Simulation summary

HSEsol run on CoNi3 (space group P-6m2), (11-20) facet, film thickness 7.4 Å (remark: doubtful: the cells may be in different spin or electronic states, so their differences needn't come from the stated change) finished: work function Φ = 4.30 eV
DFT (PBEsol) run on TaNbW6 (space group Imm2), (0 1 0) facet, film thickness 6.7 Å finished: work function Φ = 4.86 eV
BEEF-vdW run on CaVB4 (space group P6/mmm), (11-20) facet, film thickness 6.1 Å finished: work function Φ = 3.85 eV
MS0 run on Ba2PtPd, (100) film, about 11 Å thick (on the ordered crystal's own axes) finished: work function Φ = 2.46 eV
DFT (PBEsol) run on Cu6Al (space group R-3m), (0001) surface, 14.3 Å film finished: work function Φ = 4.95 eV
r²SCAN+SOC run on Ag2In3Sn2 (space group C2/m), (1 0 0) facet, film thickness 8.3 Å finished: work function Φ = 4.06 eV
DFT (r2SCAN) run on MgAl2Se4, Cd on the Al site in a sheet, 1 out of 8 (remark: doubtful) finished: work function Φ = 6.20 eV
DFT (PBEsol) run on Sc2PAs (space group P63/mmc), (11-20) surface, 9.4 Å film finished: work function Φ = 4.20 eV
r²SCAN+SOC run on Ta2NbMo8 (space group C2/m), (0 0 1) facet, film thickness 20.5 Å finished: work function Φ = 3.72 eV
vdW-DF3-opt2 run on Ba4Sr3Ca2 (space group C2/m), (0 1 0) facet, film thickness 10.0 Å finished: work function Φ = 2.69 eV
optPBE-vdW run on YNi2Zn4 (space group P4_2/mnm), (0 0 1) facet, film thickness 6.0 Å finished: work function Φ = 4.14 eV
r²SCAN+SOC run on TiTa2W8 (space group C2/m), (1 0 0) facet, film thickness 15.6 Å finished: work function Φ = 4.06 eV
r²SCAN+rVV10 run on Cu3ZnAl2 (space group Imma), (001) surface, 6.3 Å film finished: work function Φ = 4.80 eV
HISS+SOC run on LaAuIn, (001)-cut slab, ~12 Å thick, indexed on the ordered crystal's axes, outermost La replaced by Sr finished: work function Φ = 2.77 eV
DFT (PBEsol) run on Pd2Cu2InSn (space group I4mm), (1 0 0) facet, film thickness 5.6 Å finished: work function Φ = 4.46 eV
hybrid DFT (HSE06) run on SrCaSi4 (space group I-4m2), (1 0 0) facet, film thickness 6.5 Å finished: work function Φ = 3.55 eV
rMS-RPBEl run on CrIr3 (space group Pm-3m), (3 1 1) facet, film thickness 6.8 Å finished: work function Φ = 4.66 eV
DFT (PBEsol) run on MgRh2Al (space group P4/mmm), (1 1 0) facet, film thickness 8.5 Å finished: work function Φ = 4.50 eV
DFT (r2SCAN) run on Sn2GeS2Se4, Bi substituting for Sn in a sheet, 25% Bi (remark: doubtful) finished: work function Φ = 6.10 eV
hybrid DFT (HSE06) run on FeCo2 (space group C2/m), (0 0 1) facet, film thickness 11.9 Å finished: work function Φ = 3.83 eV
hybrid DFT (HSE06) run on LuFe4Ge2 (space group P4_2/mnm), (1 0 0) facet, film thickness 3.5 Å (remark: doubtful) finished: work function Φ = 4.38 eV
DFT (r2SCAN) run on ThAu2Si2 (space group I4/mmm), (1 0 0) facet, film thickness 6.5 Å finished: work function Φ = 4.41 eV
DFT (PBEsol) run on BaIr2 (space group P4_332), (0 0 1) facet, film thickness 10.0 Å finished: work function Φ = 3.48 eV
r²SCAN+SOC run on TaAu2Cu (space group P4mm), (1 1 0) facet, film thickness 4.1 Å finished: work function Φ = 4.50 eV
DFT (r2SCAN) run on HfAg3 (space group P4/nmm), (1 0 0) facet, film thickness 8.0 Å finished: work function Φ = 3.68 eV
hybrid DFT (HSE06) run on TiTaNbRu3 (space group P4mm), (1 1 0) facet, film thickness 6.5 Å finished: work function Φ = 4.60 eV
HISS run on Ti4Ir2Co (space group R-3m), (10-11) facet, film thickness 10.9 Å (remark: doubtful) finished: work function Φ = 3.38 eV
HISS run on Ca2Cu2Sn (space group C2/c), (010) surface, 11.2 Å film finished: work function Φ = 3.21 eV
SCAN+rVV10 run on ZrNiCuSi2 (space group I-4m2), (1 0 0) facet, film thickness 5.6 Å finished: work function Φ = 4.68 eV
DFT (PBEsol) run on WPt3Ni (space group C2/c), (0 0 1) facet, film thickness 8.8 Å finished: work function Φ = 5.45 eV
DFT (PBEsol) run on MoCu (space group P4/mmm), (1 0 1) facet, film thickness 8.7 Å finished: work function Φ = 5.03 eV
hybrid DFT (HSE06) run on TaSe2, Sb on the Ta site in a sheet, 1 out of 12 (remark: doubtful) finished: work function Φ = 5.69 eV